First-principles data

- zinc-blende InP [F-43m], In on P's site, charge +4: r2SCAN meta-GGA Bader charge of In (one atom 0.9 Å from the defect's centre) 0.37 e, Bader charge of In (mean over 3 atoms 2.9 Å from the defect's centre) 0.72 e, Bader charge of P (mean over 3 atoms 3.5 Å from the defect's centre) -0.87 e, Bader charge of In (one atom 4.0 Å from the defect's centre) 0.77 e, Bader charge of In (mean over 3 atoms 4.3 Å from the defect's centre) 0.83 e, Bader charge of P (mean over 2 atoms 4.4 Å from the defect's centre) -0.78 e
- CuAu-I ordered InGaAs₂, S–vacancy complex (S_As–V_As), In and Ga in alternate (001) planes (the real alloy is mostly random), charge 0, atom: In with 1 Ga at 2.71 Å, 2 As at 2.79 to 2.80 Å and 1 In at 2.92 Å, part of the defect: r2SCAN meta-GGA Bader charge of In (ground state) 0.41 e, change in the Bader charge of In (from the perfect crystal) -0.30 e
- iridium(IV) oxide [No. 136], In interstitial migration: r2SCAN meta-GGA (remark: a structure wasn't relaxed in its final electronic state) Bader charge of In (at the transition state) 1.76 e, magnetic moment of In (at the transition state) 0 μB, relaxation volume (at the transition state) 17.1 Å³, shortest In-O distance (at the transition state) 2.10 Å, shortest In-Ir distance (at the transition state) 2.56 Å
- bare InAs(110) surface, surface In atom (bonded to 3 As, and to N of the adsorbate; level with the adsorbate-free surface's top heavy atom) beside the adsorbed product of the step SiH3(NiPr2) → SiH3* + NiPr2*, at a coverage of 0.64/nm²: r²SCAN on r²SCAN+rVV10 geometries (remark: the product may have lower forms) Bader charge of In (ground state) 1.05 e, Bader charge of In (with the core hole, counting its charge) 1.19 e
- cubic indium sesquioxide, Ga–vacancy complex (Ga_In–V_In), charge -1, on the In site with 6 O at 2.13 to 2.23 Å, atom: In with 5 O at 2.05 to 2.22 Å, 3.4 Å from the defect: r2SCAN meta-GGA Bader charge of In (ground state) 1.89 e, change in the Bader charge of In (from the perfect crystal) -0.05 e